Computed values

Within hybrid DFT (HSE06), Ag replacing Zr in ordered Hf<sub>0.5</sub>Zr<sub>0.5</sub>O<sub>2</sub> (No. 4) (ordered alloy) is found to have an upper limit of the stable charge-state range of 1 e and a lowest value of q among the stable charge states of -3 e.
Within r2SCAN with HSE06 band edges, Ir replacing Mg in ordered Mg<sub>0.5</sub>Zn<sub>0.5</sub>O (No. 26) (ordered alloy) (remark: a further charge may be stable) is found to have an upper limit of the stable charge-state range of 3 e and a lowest value of q among the stable charge states of -1 e.
B replacing P in ordered Ga<sub>0.25</sub>Al<sub>0.75</sub>P (No. 215) (ordered alloy) was studied in DD-RSH-CAM, where its upper limit of the stable charge-state range equals 1 e and its lowest value of q among the stable charge states equals -2 e.
Mg replacing Al in ordered In<sub>0.5</sub>Al<sub>0.5</sub>P (No. 115) was studied in hybrid DFT (HSE06) (remark: not checked against measurements), where its upper limit of the stable charge-state range equals 0.00 e and its lowest value of q among the stable charge states equals -1 e.